Computed values

1. Ba$_{2}$AlTaO$_{6}$ (barium aluminum tantalate) (Fm$\bar{3}$m): DFT-PBEsol energy of formation -3.1 eV per atom
2. Ag2ZnSnS4 (Pc): DFT-r2SCAN mean electron mass 0.16 electron masses
3. Co$_{5}$Mn (P$\bar{6}$2m): LDA (VWN) (remark: doubtful: the run may have ended in a false, metastable or unconverged electronic or spin state) largest spin moment on one atom 0.000 μB
4. IrRuMnNb (F$\bar{4}$3m): DFT (LDA) density of states within about 0.2 eV of the Fermi level 0.451 states/eV per atom, mean Fermi velocity 3.965 10⁵ m/s, spin polarisation near the Fermi level 29.76 %, largest spin moment on one atom 3.548 μB
5. In$_{3}$Ir$_{3}$Zr$_{2}$HfMg$_{3}$ (Imm2): DFT (LDA) (remark: doubtful: it includes the strain energy of another functional's geometry) energy of formation -0.5 eV per atom
6. CrAl$_{2}$Y$_{6}$N$_{3}$ (C2/m): DFT-PBEsol (remark: not the ground state) density of states within about 0.4 eV of the Fermi level 0.595 states/eV per atom, spin polarisation near the Fermi level 8.08 %, shear modulus (Hill average) 48.58 GPa, Young's modulus (Hill average) 121.8 GPa, highest zone-centre vibration of the computed cell 428.7 cm⁻¹, largest spin moment on one atom 4.000 μB
7. BeSrSbH (P3m1), +1.5% uniaxial strain along [0001]: PET-MAD-S 1.6 (machine-learned potential) (remark: without LO-TO splitting) top optical phonon 1494 cm⁻¹
8. diamond (carbon), -1.2% uniaxial strain along [111]: PET-OMat-S (machine-learned potential) mean lattice thermal conductivity at 300 K 2347 W/(m K), lattice thermal conductivity across the c axis at 300 K 2321 W/(m K), lattice thermal conductivity along the c axis at 300 K 2397 W/(m K), mean lattice thermal conductivity at 300 K with a single isotope of each element 3301 W/(m K) [expt.: unstrained C (diamond, Fd-3m): thermal conductivity 2000 W/(m K) (293 K), thermal conductivity 2000 W/(m K), thermal conductivity 19.5 W/(cm K), or 1950 W/(m K) (polycrystal, 298 K, CVD, 0.5 mm thick, 30 um grains, steady-state heat flow)]
9. Zn4SeS3Br4 (P1): DFT-r2SCAN (remark: without LO-TO splitting) top optical phonon 465 cm⁻¹
10. MgYNO (P4/mmm): RPA@r2SCAN energy of formation -2.3 eV per atom
11. Cd$_{2}$Si$_{2}$P$_{3}$Sb (C2): r2SCAN+rVV10 mean electron mass 0.25 electron masses
12. antifluorite lithium telluride, -1.5% biaxial strain in the (001) plane, other dimensions held: LC-ωPBE theoretical smallest direct gap 8.771 eV, energy relative to the unstrained cell 2.747 meV/atom, mean in-plane stress, positive in tension -1.095 GPa
13. TaCa$_{4}$SbN$_{6}$ (C2): HSEsol+SOC longitudinal speed of sound in a polycrystal 6.205 km/s, transverse speed of sound in a polycrystal 3.210 km/s, elastic Debye temperature 431.1 K
14. MgMoO$_{4}$ (magnesium molybdate) (P2$_{1}$/c): GAM energy of formation -2.0 eV per atom [expt.: MgMoO4 (C2/m): formation enthalpy -329.9 kcal/mol (298 K)]
15. HgCd$_{3}$S$_{3}$Se (R3m): DFT-r2SCAN volume 26 Å³ per atom
16. MoZn$_{3}$N$_{4}$ (I$\bar{4}$2m): PET-OMat-S (machine-learned potential) bulk modulus 136 GPa